First-principles data

Within LDA, willemite-II Si3N4 (space group I-43d) is found to have a polycrystalline shear modulus in the Voigt-Reuss-Hill approximation of 151.4 GPa, a Hill Young's modulus EH of 381.0 GPa and a ΔE (vs. P63/m phase) of 67.48 meV/atom. In experiments on Si3N4 (phase not stated), the shear modulus is 123 GPa (isotropic average) and the Young's modulus is 290 GPa (ceramic, 293 K, 97% dense).

Within PBE+D3(BJ), Ti2SeTe3 (space group P3m1) is found to have a polycrystalline shear modulus in the Voigt-Reuss-Hill approximation of 13.02 GPa, a Hill Young's modulus EH of 35.03 GPa, a second-order elastic constant C11 of 70.72 GPa, a second-order elastic constant C12 of 34.96 GPa, a second-order elastic constant C13 of 23.23 GPa and a second-order elastic constant C33 of 47.43 GPa.

Within PET-OMAD-S (machine-learned potential), HfSiC2 (space group R3m) is found to have a polycrystalline shear modulus in the Voigt-Reuss-Hill approximation of 54.04 GPa, a Hill Young's modulus EH of 146.2 GPa, a second-order elastic constant C11 of 285.0 GPa, a second-order elastic constant C12 of 94.31 GPa, a second-order elastic constant C13 of 100.5 GPa and a second-order elastic constant C33 of 334.7 GPa.

Within PET-OMAD-S+D3(BJ) (machine-learned potential), ordered In0.5Ga0.5Te (space group P-6m2) is found to have a polycrystalline shear modulus in the Voigt-Reuss-Hill approximation of 14.04 GPa, a Hill Young's modulus EH of 36.82 GPa, a second-order elastic constant C11 of 62.41 GPa, a second-order elastic constant C12 of 23.12 GPa, a second-order elastic constant C13 of 17.23 GPa and a second-order elastic constant C33 of 53.58 GPa.

Ru2CoNiSi8 (space group R3m) was studied in SevenNet-l3i5 (machine-learned potential), where its polycrystalline shear modulus in the Voigt-Reuss-Hill approximation equals 24.27 GPa, its Hill Young's modulus EH equals 69.32 GPa, its second-order elastic constant C11 equals 173.9 GPa, its second-order elastic constant C12 equals 138.4 GPa, its second-order elastic constant C13 equals 154.5 GPa and its second-order elastic constant C33 equals 248.8 GPa.

hexagonal ZnTe (space group P6_3mc) was studied in PET-OMAD-S (machine-learned potential), where its polycrystalline shear modulus in the Voigt-Reuss-Hill approximation equals 23.25 GPa, its Hill Young's modulus EH equals 60.09 GPa, its second-order elastic constant C11 equals 81.65 GPa, its second-order elastic constant C12 equals 36.80 GPa, its second-order elastic constant C13 equals 25.94 GPa and its second-order elastic constant C33 equals 93.84 GPa. Experimentally, ZnTe (F-43m) has a shear modulus of 23.5 GPa and a Young's modulus of 61.1 GPa.

ZrSnS4 (space group P2/m) was studied in rVV10, where its polycrystalline shear modulus in the Voigt-Reuss-Hill approximation equals 19.28 GPa, its Hill Young's modulus EH equals 49.23 GPa and its Voigt-Reuss-Hill Poisson ratio ν_VRH equals 0.277.

Within PBE, MgZnO2 (space group R-3m) is found to have a polycrystalline shear modulus in the Voigt-Reuss-Hill approximation of 76.50 GPa, a Hill Young's modulus EH of 197.7 GPa and a ΔE (vs. I-42d phase) of 28.72 meV/atom.

InSc2N3 (space group I4/mmm) was studied in PET-MAD-S 1.6 (machine-learned potential), where its polycrystalline shear modulus in the Voigt-Reuss-Hill approximation equals 131.3 GPa, its Hill Young's modulus EH equals 319.7 GPa, its second-order elastic constant C11 equals 387.0 GPa, its second-order elastic constant C12 equals 64.82 GPa, its second-order elastic constant C13 equals 118.7 GPa and its second-order elastic constant C33 equals 321.5 GPa.

Mg2SnSiSb4 (space group I-4) was studied in SevenNet-0 (machine-learned potential), where its polycrystalline shear modulus in the Voigt-Reuss-Hill approximation equals 9.99 GPa, its Hill Young's modulus EH equals 27.69 GPa, its second-order elastic constant C11 equals 50.88 GPa, its second-order elastic constant C12 equals 39.90 GPa, its second-order elastic constant C13 equals 33.68 GPa and its second-order elastic constant C33 equals 48.99 GPa.

YNbCu2Si4 (space group P4mm) was studied in PET-MAD-S 1.6 (machine-learned potential), where its polycrystalline shear modulus in the Voigt-Reuss-Hill approximation equals 78.46 GPa, its Hill Young's modulus EH equals 192.9 GPa, its second-order elastic constant C11 equals 196.0 GPa, its second-order elastic constant C12 equals 83.30 GPa, its second-order elastic constant C13 equals 81.99 GPa and its second-order elastic constant C33 equals 183.9 GPa.

zinc-blende Si0.5Ge0.5 was studied in PBEsol, where its polycrystalline shear modulus in the Voigt-Reuss-Hill approximation equals 56.31 GPa, its Hill Young's modulus EH equals 137.3 GPa, its ΔE (vs. Pmma phase) equals 8.84 meV/atom, its Voigt-Reuss-Hill Poisson ratio ν_VRH equals 0.220 and its empirically estimated Vickers hardness equals 8.503 GPa.